Computed values

r2SCAN run on tetragonal intermetallic BaMg2PdZn (space group No. 123) finished: closest Pd–Zn contact distance = 2.51 angstrom, closest Mg–Pd contact distance = 2.54 angstrom, closest Ba–Mg contact distance = 3.57 angstrom
r2SCAN+rVV10 run on monoclinic C2HAg2ClN2S2 (space group No. 14) finished: closest C–H contact distance = 1.09 angstrom, closest C–N contact distance = 1.30 angstrom, closest C–S contact distance = 1.72 angstrom, closest Ag–N contact distance = 2.22 angstrom, closest H–Cl contact distance = 2.54 angstrom
r2SCAN run on Fe6CoIr (space group Cmmm) finished: closest Fe–Co contact distance = 2.47 angstrom, first-neighbor distance r(Fe–Fe) = 2.49 angstrom, closest Fe–Ir contact distance = 2.51 angstrom
r2SCAN run on Ca2Ni3AlGe4 (space group P-4m2) finished: closest Ni–Ge contact distance = 2.36 angstrom, closest Al–Ge contact distance = 2.52 angstrom, closest Ca–Ge contact distance = 3.08 angstrom
r2SCAN run on half-Heusler HfRhSb finished: closest Hf–Rh contact distance = 2.71 angstrom, closest Rh–Sb contact distance = 2.71 angstrom
r2SCAN run on tetragonal intermetallic Zr2Ni9In (space group No. 123) finished: closest Zr–Ni contact distance = 2.60 angstrom, first-neighbor distance r(Ni–Ni) = 2.61 angstrom, closest Ni–In contact distance = 2.62 angstrom
r2SCAN run on monoclinic cesium rubidium lead fluoride (CsRb2Pb2F7) (space group No. 12) finished: closest Pb–F contact distance = 2.32 angstrom, closest Rb–F contact distance = 2.67 angstrom, closest Cs–F contact distance = 3.25 angstrom
r2SCAN+rVV10 run on monoclinic C5H9LiO2 (space group No. 14) finished: closest H–C contact distance = 1.09 angstrom, closest C–O contact distance = 1.26 angstrom, closest Li–O contact distance = 1.90 angstrom
r2SCAN run on orthorhombic intermetallic Hf3Mn2Al6 (space group No. 59) finished: closest Mn–Al contact distance = 2.52 angstrom, first-neighbor distance r(Al–Al) = 2.58 angstrom, closest Hf–Al contact distance = 2.79 angstrom
r2SCAN run on cubic intermetallic CaNi4Sn12 (space group No. 204) finished: closest Ni–Sn contact distance = 2.54 angstrom, closest Ca–Sn contact distance = 3.45 angstrom
r2SCAN+rVV10 run on triclinic C26H36Cd2N2Se6 (space group No. 2) finished: closest H–C contact distance = 1.08 angstrom, first-neighbor distance r(C–C) = 1.39 angstrom, closest N–C contact distance = 1.49 angstrom, closest C–Se contact distance = 1.91 angstrom, closest Cd–Se contact distance = 2.59 angstrom
r2SCAN run on cubic cobalt platinum telluride (Co2PtTe4) (space group No. 227) finished: closest Co–Te contact distance = 2.55 angstrom, closest Pt–Te contact distance = 2.57 angstrom
r2SCAN+rVV10 run on orthorhombic cesium mercury gallium iodide (Cs2HgGaI3) (space group No. 71) finished: closest Hg–Ga contact distance = 2.55 angstrom, closest Ga–I contact distance = 3.04 angstrom, closest Cs–I contact distance = 3.79 angstrom
r2SCAN run on orthorhombic intermetallic Ag3Au2Zn2 (space group No. 71) finished: closest Au–Zn contact distance = 2.58 angstrom, closest Ag–Zn contact distance = 2.67 angstrom, first-neighbor distance r(Ag–Ag) = 2.90 angstrom
r2SCAN run on tetragonal intermetallic Ti3TaRh2 (space group No. 123) finished: closest Ti–Rh contact distance = 2.66 angstrom, closest Ti–Ta contact distance = 2.80 angstrom
r2SCAN run on triclinic bismuth copper vanadium oxide (BiCu2VO6) (space group No. 2) finished: closest V–O contact distance = 1.67 angstrom, closest Cu–O contact distance = 1.91 angstrom, closest Bi–O contact distance = 2.20 angstrom
r2SCAN run on Fe3Rh12Ga (space group P4/mmm) finished: closest Fe–Rh contact distance = 2.63 angstrom, first-neighbor distance r(Rh–Rh) = 2.66 angstrom, closest Rh–Ga contact distance = 2.68 angstrom
r2SCAN+rVV10 run on orthorhombic cesium mercury selenide (Cs2Hg3Se4) (space group No. 72) finished: closest Hg–Se contact distance = 2.48 angstrom, closest Cs–Se contact distance = 3.64 angstrom
r2SCAN run on orthorhombic Ge2Hf5Si2 (space group No. 64) finished: first-neighbor distance r(Si–Si) = 2.50 angstrom, closest Hf–Si contact distance = 2.73 angstrom, closest Hf–Ge contact distance = 2.74 angstrom
r2SCAN run on tetragonal intermetallic TaNb6Ru (space group No. 139) finished: first-neighbor distance r(Nb–Nb) = 2.81 angstrom, closest Nb–Ru contact distance = 2.81 angstrom, closest Ta–Nb contact distance = 2.81 angstrom
r2SCAN run on Ca2AgGaN (space group P21/m) finished: closest Ga–N contact distance = 1.94 angstrom, closest Ca–N contact distance = 2.40 angstrom, first-neighbor distance r(Ag–Ag) = 2.94 angstrom
r2SCAN run on LaCoRhSn2 (space group P4/nmm) finished: closest Co–Sn contact distance = 2.52 angstrom, closest Rh–Sn contact distance = 2.63 angstrom, closest La–Co contact distance = 3.38 angstrom
r2SCAN run on tetragonal intermetallic TaV4W5 (space group No. 123) finished: closest V–W contact distance = 2.66 angstrom, closest Ta–W contact distance = 2.77 angstrom
r2SCAN run on Mg2Ni2Zn (space group Immm) finished: first-neighbor distance r(Ni–Ni) = 2.34 angstrom, closest Ni–Zn contact distance = 2.38 angstrom, closest Mg–Ni contact distance = 2.65 angstrom
r2SCAN+U run on tetragonal rubidium silver plutonium oxide (Rb4AgPu3O12) (space group No. 87) finished: closest Pu–O contact distance = 1.85 angstrom, closest Ag–O contact distance = 2.43 angstrom, closest Rb–O contact distance = 3.05 angstrom
r2SCAN+rVV10 run on monoclinic cesium europium vanadium sulfide (CsEuVS4) (space group No. 11) finished: closest V–S contact distance = 2.14 angstrom, closest Eu–S contact distance = 2.89 angstrom, closest Cs–S contact distance = 3.47 angstrom
r2SCAN run on orthorhombic intermetallic Y2Ir2Ga (space group No. 71) finished: closest Ir–Ga contact distance = 2.56 angstrom, closest Y–Ir contact distance = 2.95 angstrom
r2SCAN run on hexagonal tantalum molybdenum gallium carbide (TaMoGaC) (space group No. 187) finished: closest Mo–C contact distance = 2.11 angstrom, closest Ta–C contact distance = 2.17 angstrom, closest Mo–Ga contact distance = 2.76 angstrom, closest Ta–Ga contact distance = 2.80 angstrom
r2SCAN+U run on cubic strontium iron titanium oxide (Sr2FeTiO6) (space group No. 225) finished: closest Fe–O contact distance = 1.94 angstrom, closest Ti–O contact distance = 1.95 angstrom, closest Sr–O contact distance = 2.75 angstrom
r2SCAN+rVV10 run on monoclinic potassium thallium zirconium telluride (KTlZrTe3) (space group No. 11) finished: closest Zr–Te contact distance = 2.79 angstrom, closest Tl–Te contact distance = 3.26 angstrom, closest K–Te contact distance = 3.48 angstrom
r2SCAN+rVV10 run on triclinic CdF12Sb2 (space group No. 2) finished: closest Sb–F contact distance = 1.85 angstrom, closest Cd–F contact distance = 2.22 angstrom
r2SCAN run on monoclinic cobalt nickel germanide (CoNi3Ge4) (space group No. 6) finished: closest Co–Ge contact distance = 2.30 angstrom, closest Ni–Ge contact distance = 2.31 angstrom